When a (010)-oriented PtSnO$_{4}$ surface (Cmmm, orthorhombic) (9.9 Å film) is calculated with HISS+SOC, the computed band gap is 1.19 eV.

When Ti5Pd (P2/m) is calculated with WC, the mean density of states in a window of roughly ±0.4 eV centred on E$_{F}$ is 1.453 states/eV per atom.

We ran ωB97X on a neutral vacant S site ($\mathrm{Va_{S}}$) (site 4 of 5) in Cr$_{3}$KS$_{5}$ (C2/m, monoclinic) (36-atom cell) (remark: not the ground state) and found that its computed energy of the lowest unoccupied state relative to the highest occupied state is 5.288 eV, its M$_{tot}$ per cell is 38 μB and its max. atomic spin moment m$_{s}$ is 3.581 μB.

We ran mBEEF on In$_{4}$CuMg (I4/mcm, tetragonal) and found that its mean density of states in a window of roughly ±0.4 eV centred on E$_{F}$ is 0.293 states/eV per atom.

When CuAg$_{8}$ (C2/m, monoclinic) is calculated with EAM (force field), the modulus of rigidity (Hill average) is 30.41 GPa, the isotropic Young's modulus in the Voigt–Reuss–Hill (VRH) scheme is 83.46 GPa, the ν$_{VRH}$ is 0.372, the polycrystalline longitudinal sound velocity is 3.803 km/s, the transverse wave speed c$_{T}$ in a polycrystalline solid is 1.715 km/s and the Debye temperature derived from elastic moduli is 226.0 K.

We ran HSE03 on Lu substituting for Mo in gamma-MoC (P-6m2) (1 in 18) and found that its mean density of states in a window of roughly ±0.4 eV centred on E$_{F}$ is 0.276 states/eV per atom.

We ran DFT (PBEsol) on neutral interstitial Hf ($\mathrm{Hf_{i}}$) in FeHf$_{6}$Ge$_{2}$ (P31m, trigonal) (27-atom cell) and found that its mean density of states in a window of roughly ±0.4 eV centred on E$_{F}$ is 0.851 states/eV per atom.

When a (100)-oriented AgK$_{4}$Cl$_{5}$ surface (I4, tetragonal) (14.3 Å film) is calculated with PBEsol+D3, the ionisation energy is 4.95 eV.